Computed values

Ru$_3$PtTiSi$_5$ [P4mm, tetragonal] | PBE | ρ 8.466 g cm⁻³ | average nearest-neighbor distance ⟨d$_{NN}$⟩ 2.566 Å | lattice constant a 2.936 Å | c 15.63 Å | mean Ti-site bond distance (CN = 14) 2.879 Å
HfZrNb$_2$Si$_8$ [Imm2, orthorhombic] | PBEsol | ρ 6.108 g cm⁻³ | average nearest-neighbor distance ⟨d$_{NN}$⟩ 2.537 Å | lattice constant a 3.603 Å | cell parameter along the b axis 7.239 Å | c 14.18 Å | mean Zr-site bond distance (CN = 10) 2.764 Å
BiSbS2 [P3m1] | PBE+D3(BJ) | ρ 6.284 g cm⁻³ | average nearest-neighbor distance ⟨d$_{NN}$⟩ 2.779 Å | lattice constant a 3.984 Å | c 22.77 Å | mean distance between the S site and its first-shell neighbors 2.828 Å
SnMgGe$_2$N$_4$ [Cm, monoclinic] | r2SCAN | ρ 5.318 g cm⁻³ | average nearest-neighbor distance ⟨d$_{NN}$⟩ 1.909 Å | lattice constant a 8.958 Å | cell parameter along the b axis 5.598 Å | c 5.120 Å | angle between the a and c axes of the conventional cell 123.1 deg
Al2CO [F-43m] | PBE+D3(BJ) | ρ 2.960 g cm⁻³ | average nearest-neighbor distance ⟨d$_{NN}$⟩ 1.900 Å | lattice constant a 9.028 Å; vs experiment: Al2CO (wurtzite, P63mc): density 3.09 g/cm³ (X-ray density)
Ag$_2$In [P6$_3$/mmc, hexagonal] | PBEsol | ρ 9.926 g cm⁻³ | average nearest-neighbor distance ⟨d$_{NN}$⟩ 2.772 Å | lattice constant a 4.727 Å | c 5.716 Å | mean distance between the Ag site and its first-shell neighbors 3.003 Å
hcp germanium [P6$_3$/mmc, hexagonal] | PBEsol | ρ 6.596 g cm⁻³ | average nearest-neighbor distance ⟨d$_{NN}$⟩ 2.909 Å | lattice constant a 2.909 Å | c 4.991 Å | shortest interatomic distance involving Ge 2.909 Å; vs experiment: Ge (fcc, Fd-3m): density 5.32 g/cm³ (293 K)
NbTi2VO8 [Cm] | r2SCAN | ρ 4.115 g cm⁻³ | average nearest-neighbor distance ⟨d$_{NN}$⟩ 1.873 Å | lattice constant a 12.46 Å | cell parameter along the b axis 3.792 Å | c 6.579 Å | angle between the a and c axes of the conventional cell 107.4 deg